CuAlSiO4 (space group I-4) / DFT (PBEsol) / hole effective mass (harmonic mean over directions): 6.884 m_e / VRH shear modulus G: 37.14 GPa / Young's modulus (Voigt–Reuss–Hill average): 98.61 GPa / c11: 124.9 GPa / c12: 60.80 GPa
C₂₀H₈F₂Mn₂O₈S₂ (space group P-1) / rVV10 (remark: doubtful) / hole effective mass (harmonic mean over directions): 3.583 m_e
CO₂-III (space group Cmce), at 0.5 GPa / r2SCAN+D4 / hole effective mass (harmonic mean over directions): 2.580 m_e
GaHg₂NaS₄ (space group I-42m), +1.5% isotropic strain within the (001) plane / DFT-LDA / hole effective mass (harmonic mean over directions): 0.303 m_e
MgBe2Zn2S5 (space group R3m), -3% biaxial strain in the (10-10) plane / r2SCAN meta-GGA / hole effective mass (harmonic mean over directions): 0.564 m_e / strain energy: 16.71 meV/atom / mean in-plane stress (negative in compression): -4.955 GPa
ZnO (space group P3m1), uniaxial strain ∥ [11-20]: +2.4% / mBJ / hole effective mass (harmonic mean over directions): 1.113 m_e / median energy of optical transitions: 11.21 eV [experiment: unstrained ZnO (wurtzite, P63mc): hole mass = 0.59 m_e (single value)]
Al₂InAg₃Se₆ (space group I-4), at 6 GPa / DFT (PBEsol) / hole effective mass (harmonic mean over directions): 0.317 m_e
HfTi2O6 (space group C2/m) / r2SCAN meta-GGA / hole effective mass (harmonic mean over directions): 1.097 m_e
Zn₃Mg₂S₂Se₃ (space group Imm2), +2% isotropic strain within the (010) plane / r2SCAN meta-GGA / hole effective mass (harmonic mean over directions): 0.487 m_e / strain energy: 6.490 meV/atom / mean in-plane stress (negative in compression): 2.262 GPa
Ga4AlPN6 (space group R3) / HLE17 / hole effective mass (harmonic mean over directions): 1.529 m_e
Tl₂CaSe₂O₈ (space group R-3m) / DFT-LDA (remark: doubtful) / hole effective mass (harmonic mean over directions): 1.970 m_e
CsPo (space group Pbam), +2% isotropic strain within the (001) plane / optB88-vdW / hole effective mass (harmonic mean over directions): 0.618 m_e
ZnSr₂O₃ (space group P-3m1) / r2SCAN meta-GGA (remark: doubtful) / hole effective mass (harmonic mean over directions): 1.253 m_e
C₆H₄S₄ (space group P-1), at 4.5 GPa / r2SCAN+D3(BJ) (remark: doubtful: the cell isn't fully relaxed) / hole effective mass (harmonic mean over directions): 1.498 m_e
C₆H₆N₂O₄Se (space group Cc) / r2SCAN+D4 / hole effective mass (harmonic mean over directions): 2.679 m_e
C₃BrN (space group P2₁/m) / r2SCAN+D3(BJ) / hole effective mass (harmonic mean over directions): 1.418 m_e